CoGeLu (Pnma, No. 62) was studied in PBEsol+DMFT at 600 K with a fixed double counting, paramagnetic, where its PM-state E_gap (DMFT) equals 0.0 eV, its m*/m_DFT from DMFT equals 1.32, its coefficient of the T-linear electronic heat capacity per formula unit in DMFT equals 5.3 mJ/(mol K²), its largest instantaneous local magnetic moment along one axis from DMFT equals 1.44 μB and its largest long-time local moment (z component, paramagnetic DMFT) equals 0.20 μB. Within PBEsol+DMFT at 600 K, paramagnetic, Ruddlesden-Popper BaFe2La2O7 (double counting: following, bands: pbesol, kelvin: 600) is found to have a PM-state E_gap (DMFT) of 1.7 eV, a largest long-time local moment (z component, paramagnetic DMFT) of 4.64 μB and a largest instantaneous local magnetic moment along one axis from DMFT of 4.672 μB.